DFT results

Q: What does r²SCAN give for a Hf3Sc/amorphous Al2O3 stack (remark: a learned potential made the glass; this method failed a lab check: effective work function on HfO₂)?
A: The EWF is 3.688 eV.

Q: What does r²SCAN give for a largely disordered TlZr/amorphous HfO2 stack, with 7 interfacial O atoms per nm² (remark: a learned potential made the glass; this method failed its lab check)?
A: The EWF is 3.836 eV.

Q: What does r²SCAN give for largely disordered TaY on amorphous Al2O3 with 7 O/nm² between them (remark: a learned potential made the glass; this method failed its lab check)?
A: The EWF is 3.115 eV.

Q: What does r²SCAN give for a crystalline MoZrN2/amorphous Al2O3 stack, with 2 interfacial O atoms per nm² (remark: a learned potential made the glass; this method failed its lab check)?
A: The EWF is 4.178 eV.

Q: What does r²SCAN give for a largely disordered ReSc/amorphous ZrO2 stack, with 2 interfacial O atoms per nm² (remark: a learned potential made the glass; this method failed its lab check)?
A: The EWF is 3.572 eV.

Q: What does r²SCAN give for CaMo on amorphous HfO2 (remark: a learned potential made the glass; this method failed a lab check: effective work function on HfO₂)?
A: The EWF is 3.227 eV.

Q: What does r²SCAN give for a largely disordered HfV/amorphous HfO2 stack, with 4.5 interfacial O atoms per nm² (remark: a learned potential made the glass; this method failed its lab check)?
A: The EWF is 3.630 eV.

Task: estimate the r²SCAN result for BiNi on amorphous ZrO2 (remark: a learned potential made the glass; this method failed a lab check: effective work function on HfO₂).
Answer: EWF 4.231 eV

Q: What does r²SCAN give for a Pb3Cu/amorphous ZrO2 stack (remark: a learned potential made the glass; this method failed a lab check: effective work function on HfO₂)?
A: The EWF is 4.231 eV.

Task: estimate the r²SCAN result for crystalline Ta3HfN4 on amorphous HfO2 with 4.5 O/nm² between them (remark: a learned potential made the glass; this method failed its lab check).
Answer: EWF 4.263 eV

Task: estimate the r²SCAN result for a W3Tl/amorphous HfSiO4 stack (remark: a learned potential made the glass; this method failed a lab check: effective work function on HfO₂).
Answer: EWF 4.376 eV

Q: What does r²SCAN give for Ga3Ba on amorphous SiO2 (remark: a learned potential made the glass)?
A: The EWF is 2.800 eV, the separated-electrode WF is 2.282 eV and the rigid work of separation is 1.286 J/m^2.

Task: estimate the r²SCAN result for a crystalline Zr3MoC4/amorphous ZrO2 stack, with 7 interfacial O atoms per nm² (remark: a learned potential made the glass; this method failed its lab check).
Answer: EWF 3.613 eV

Q: What does r²SCAN give for a Pt3Ti/amorphous ZrO2 stack (remark: a learned potential made the glass; this method failed a lab check: effective work function on HfO₂)?
A: The EWF is 4.660 eV.

Q: What does r²SCAN give for a largely disordered HfPt/amorphous HfO2 stack, with 2 interfacial O atoms per nm² (remark: a learned potential made the glass; this method failed its lab check)?
A: The EWF is 3.709 eV.

Task: estimate the r²SCAN result for largely disordered Sr on amorphous HfSiO4 with 7 O/nm² between them (remark: a learned potential made the glass; this method failed its lab check).
Answer: EWF 3.532 eV

Task: estimate the r²SCAN result for a LuTi/amorphous Al2O3 stack (remark: a learned potential made the glass; this method failed a lab check: effective work function on HfO₂).
Answer: EWF 3.304 eV

Q: What does r²SCAN give for a crystalline VZrN2/amorphous Al2O3 stack, with 7 interfacial O atoms per nm² (remark: a learned potential made the glass; this method failed its lab check)?
A: The EWF is 5.661 eV.

Task: estimate the r²SCAN result for a crystalline Ti3Cd/amorphous ZrO2 stack (remark: a learned potential made the glass; this method failed its lab check).
Answer: EWF 3.601 eV

Task: estimate the r²SCAN result for Cu3Ca on amorphous SiO2 (remark: a learned potential made the glass).
Answer: EWF 3.205 eV, separated-electrode WF 2.568 eV and rigid work of separation 2.090 J/m^2

Q: What does r²SCAN give for a Ru3Sc/amorphous ZrO2 stack (remark: a learned potential made the glass; this method failed a lab check: effective work function on HfO₂)?
A: The EWF is 3.875 eV.

Task: estimate the r²SCAN result for a crystalline Ni3W/amorphous Al2O3 stack, with 4.5 interfacial O atoms per nm² (remark: a learned potential made the glass; this method failed its lab check).
Answer: EWF 5.114 eV

Task: estimate the r²SCAN result for a crystalline Re3Ni/amorphous Al2O3 stack, with 2 interfacial O atoms per nm² (remark: a learned potential made the glass; this method failed its lab check).
Answer: EWF 4.737 eV

Q: What does r²SCAN give for crystalline Ti3VN4 on amorphous ZrO2 (remark: a learned potential made the glass; this method failed its lab check)?
A: The EWF is 3.701 eV.

Q: What does r²SCAN give for a CrPb/amorphous Al2O3 stack (remark: a learned potential made the glass; this method failed a lab check: effective work function on HfO₂)?
A: The EWF is 4.324 eV.

Task: estimate the r²SCAN result for an IrRu/amorphous SiO2 stack (remark: a learned potential made the glass).
Answer: EWF 4.558 eV, separated-electrode WF 4.800 eV and rigid work of separation 0.742 J/m^2

Task: estimate the r²SCAN result for crystalline AgRe on amorphous HfO2 (remark: a learned potential made the glass; this method failed its lab check).
Answer: EWF 4.221 eV

Task: estimate the r²SCAN result for a largely disordered NiZr/amorphous Al2O3 stack, with 7 interfacial O atoms per nm² (remark: a learned potential made the glass; this method failed its lab check).
Answer: EWF 3.661 eV

Q: What does r²SCAN give for a crystalline Ti3MoN4/amorphous Al2O3 stack, with 7 interfacial O atoms per nm² (remark: a learned potential made the glass; this method failed its lab check)?
A: The EWF is 5.872 eV.

Task: estimate the r²SCAN result for crystalline Ti3YC4 on amorphous Al2O3 (remark: a learned potential made the glass; this method failed its lab check).
Answer: EWF 3.226 eV

Task: estimate the r²SCAN result for Pb3Co on amorphous Al2O3 (remark: a learned potential made the glass; this method failed a lab check: effective work function on HfO₂).
Answer: EWF 4.096 eV

Task: estimate the r²SCAN result for Ga3Co on amorphous Al2O3 (remark: a learned potential made the glass; this method failed a lab check: effective work function on HfO₂).
Answer: EWF 4.128 eV